Calculated properties

H-capped (001) face of silicon with 2×1 periodicity, band of the twist of BH2 bonded to Ge and Si (mixed with the Ge-B stretch of BH2 bonded to Ge and Si; the higher in wavenumber of 2 such; one mode per cell) at the reacting site after the step BH3(g) + H* → BH2* + H2(g) (at a surface Ge atom next to Si), 2.4 nm² supercell; rev-vdW-DF2 (remark: the product may have lower forms); harmonic wavenumber: 609 cm^-1
amorphous SiO2 with 4.1 OH per nm², band of the bend of SiH bonded to two Cl and O (the lower in wavenumber of 2 such; one mode per cell) at the reacting site before the step O-SiHCl2* + H2O → O-SiHCl(OH)* + HCl (earlier: SiHCl3 binds at O-H and loses Cl as HCl), 1.5 nm² cell; DFT-PBEsol (remark: such values missed their lab check in r2SCAN+rVV10; one small patch, and a learned potential made the glass); harmonic wavenumber: 762 cm^-1